Within TASK, an O vacancy near the interface of amorphous Al2O3 on amorphous SiO2 (5.9 Å into the amorphous SiO2 from interface 2, at a site bonded to 2 Si) (remark: one site in one model; shallow levels aren't counted) is found to have a thermodynamically stable charge state with EF at the valence band maximum of amorphous Al₂O₃ of 2 e and a stable defect charge for the Fermi level at the bottom of the conduction band of amorphous Al₂O₃ of 0.00 e.